r2SCAN gives CaSc4Ag5 (P4/mmm) a volume-normalized absorption cross section of a small nanosphere in water (400–700 nm) of 31 μm²/μm³ and a volume-normalized absorption cross section of a small nanosphere in water (700–1350 nm) of 9.1 μm²/μm³.
r2SCAN gives Mg3Pt2Sn2 (P63/mmc, hexagonal) a volume-normalized absorption cross section of a small nanosphere in water (400–700 nm) of 19 μm²/μm³ and a volume-normalized absorption cross section of a small nanosphere in water (700–1350 nm) of 4.9 μm²/μm³.
r2SCAN predicts that Rh2InSi (Cmcm, orthorhombic) has a volume-normalized absorption cross section of a small nanosphere in water (400–700 nm) of 17 μm²/μm³ and a volume-normalized absorption cross section of a small nanosphere in water (700–1350 nm) of 8.0 μm²/μm³.
r²SCAN+rVV10 gives NbSe3 (P21/m, monoclinic) a volume-normalized absorption cross section of a small nanosphere in water (400–700 nm) of 6.9 μm²/μm³ and a volume-normalized absorption cross section of a small nanosphere in water (700–1350 nm) of 3.3 μm²/μm³.
r2SCAN gives Mg2CoGe (P63/mmc, hexagonal) a volume-normalized absorption cross section of a small nanosphere in water (400–700 nm) of 14 μm²/μm³ and a volume-normalized absorption cross section of a small nanosphere in water (700–1350 nm) of 4.3 μm²/μm³.
r2SCAN predicts that Pt2AuGa4 (C2/m, monoclinic) has a volume-normalized absorption cross section of a small nanosphere in water (400–700 nm) of 18 μm²/μm³ and a volume-normalized absorption cross section of a small nanosphere in water (700–1350 nm) of 5.1 μm²/μm³.
r2SCAN gives MgIn6Bi (C2/m, monoclinic) a volume-normalized absorption cross section of a small nanosphere in water (400–700 nm) of 9.0 μm²/μm³ and a volume-normalized absorption cross section of a small nanosphere in water (700–1350 nm) of 2.1 μm²/μm³.
r2SCAN gives Au3Ge2Sb2 (P-1, triclinic) a volume-normalized absorption cross section of a small nanosphere in water (400–700 nm) of 6.9 μm²/μm³ and a volume-normalized absorption cross section of a small nanosphere in water (700–1350 nm) of 1.4 μm²/μm³.
r2SCAN predicts that Sc4Ni2RhCu (R-3m, rhombohedral) has a volume-normalized absorption cross section of a small nanosphere in water (400–700 nm) of 23 μm²/μm³ and a volume-normalized absorption cross section of a small nanosphere in water (700–1350 nm) of 7.1 μm²/μm³.
r2SCAN predicts that Ca2Ir4GaP3 (P-4m2, tetragonal) has a volume-normalized absorption cross section of a small nanosphere in water (400–700 nm) of 19 μm²/μm³ and a volume-normalized absorption cross section of a small nanosphere in water (700–1350 nm) of 5.3 μm²/μm³.
r2SCAN gives Mg2RhGeSi (C2/m, monoclinic) a volume-normalized absorption cross section of a small nanosphere in water (400–700 nm) of 14 μm²/μm³ and a volume-normalized absorption cross section of a small nanosphere in water (700–1350 nm) of 6.4 μm²/μm³.
r2SCAN predicts that LaCoPN (P4/nmm) has a volume-normalized absorption cross section of a small nanosphere in water (400–700 nm) of 9.1 μm²/μm³ and a volume-normalized absorption cross section of a small nanosphere in water (700–1350 nm) of 11 μm²/μm³.
r2SCAN gives ScNi5Ge2 (Immm, orthorhombic) a volume-normalized absorption cross section of a small nanosphere in water (400–700 nm) of 20 μm²/μm³ and a volume-normalized absorption cross section of a small nanosphere in water (700–1350 nm) of 4.0 μm²/μm³.
r2SCAN gives Ti3InC2 MAX phase a volume-normalized absorption cross section of a small nanosphere in water (400–700 nm) of 12 μm²/μm³ and a volume-normalized absorption cross section of a small nanosphere in water (700–1350 nm) of 5.6 μm²/μm³.
r2SCAN gives Zr2Au3Zn3 (R3m, rhombohedral) a volume-normalized absorption cross section of a small nanosphere in water (400–700 nm) of 14 μm²/μm³ and a volume-normalized absorption cross section of a small nanosphere in water (700–1350 nm) of 5.3 μm²/μm³.
r2SCAN predicts that La2Ru2Cu (C2/c) has a volume-normalized absorption cross section of a small nanosphere in water (400–700 nm) of 11 μm²/μm³ and a volume-normalized absorption cross section of a small nanosphere in water (700–1350 nm) of 3.9 μm²/μm³.